{"compound": "amorphous InGaZnO4 of low density (5.24 g/cm³)", "system": "O atom (bonded to 1 In, 1 Ga and 1 Zn; to 1 In, 1 Ga and 2 Zn without the defect; 2.72 Å from the defect) at an O vacancy (charge 0; the missing O was bonded to 2 In and 1 Zn; nearest metals In at 1.6 Å, In at 1.7 Å, Zn at 2.2 Å, Ga at 3.2 Å and Zn at 3.3 Å)", "method": "r²SCAN", "remark": "such values missed their lab check; a learned potential made the glass", "C_Q(¹⁷O) [MHz]": 4.50, "quadrupolar asymmetry": 0.80}